Calculations on Sc3Cd2AgSn3 [Amm2] with DFT-PBE (remark: doubtful: it includes the strain energy of another functional's geometry) yield a ΔEf of -0.33 eV atom⁻¹.
With DFT (LDA), we obtain for MgSn [Pmmn] a ΔEf of -0.12 eV atom⁻¹.
Calculations on Cu4Zn2ZrGeS8 [Amm2] with DFT-PBE (remark: doubtful: it includes the strain energy of another functional's geometry) yield a ΔEf of -0.61 eV atom⁻¹.
With SevenNet-l3i5 (machine-learned potential), we obtain for a sheet of Ta3WS8 a ΔEf of -1.00 eV atom⁻¹.
As measured, CV2 (phase not stated) has a formation enthalpy of -147.5 kJ/mol (298 K). Calculations on CV2 [Pbcn] with DFT-PBE yield a ΔEf of -0.54 eV atom⁻¹.
Calculations on Na9SbP2 [Immm] with PET-MAD-S 1.6 (machine-learned potential) yield a ΔEf of -0.46 eV atom⁻¹.
Calculations on Hf5CP4 [I4/m] with DFT-PBE yield a ΔEf of -1.15 eV atom⁻¹.
With DFT-PBEsol, we obtain for Pt2SiGe [Pmc21] a ΔEf of -0.61 eV atom⁻¹.
With DFT-PBEsol, we obtain for NaAgClBr [R3m] a ΔEf of -1.07 eV atom⁻¹.
Calculations on Y2ScAlN4 [Cm] with PET-OMat-S (machine-learned potential) yield a ΔEf of -1.49 eV atom⁻¹.
With PBE+D3(BJ), we obtain for CdHg3Br8 [Pmm2] a ΔEf of -0.72 eV atom⁻¹.
With DFT-PBEsol, we obtain for LaPd2Zn [P6_3/mmc] a ΔEf of -0.72 eV atom⁻¹.